rev-vdW-DF2 predicts that Ta2P (Pnnm) (remark: not checked against measurements) has a harmonic formation enthalpy at 298 K relative to solid Ta and black P of -0.745 eV atom⁻¹.